Simulation summary

r2SCAN run on PtFeGe2 in Pmc21 finished: volume = 15.1 A^3/atom